Calculated properties

HSE06 predicts that Ba(N3)Cl(010) surface [P21/m] (outermost layer Ba(N3)Cl, subsurface Ba(N3)Cl, from the bulk band edges) has an electron affinity χ of 1.3 eV. r²SCAN+rVV10 predicts that the (10-14) surface of TlTmTe2 [R-3m] (ending in Te over TlTm, from the bulk band edges) (remark: 4f levels left out) has an electron affinity χ of 3.2 eV. HSE06 gives trirutile ZnTa2O6(001) surface (outermost layer half a plane of ZnO2, subsurface Ta, from the bulk band edges) an electron affinity χ of 3.3 eV. HSE06 predicts that the (101) surface of KSn2Br5 [I4/mcm] (ending in half a plane of Br over Br and Sn, from the bulk band edges) has an electron affinity χ of 3.7 eV. HSE06 gives the (01-18) surface of GaAlSb2 [R3m] (ending in GaAlSb2 over GaAlSb2, from the bulk band edges) an electron affinity χ of 3.9 eV. HSE06 predicts that CaLu2O4(001) surface [Pnma] (outermost layer O, subsurface O and Ca, from the bulk band edges) has an electron affinity χ of 1.3 eV. r²SCAN gives CuMg2InS4(110) surface [I-42m] (outermost layer S, subsurface 2 Mg, from the bulk band edges) an electron affinity χ of 3.8 eV. HSE06 predicts that LaCu7O12(100) surface [Im-3] (outermost layer LaCu3O4, subsurface 2 O, from the bulk band edges) has an electron affinity χ of 4.1 eV.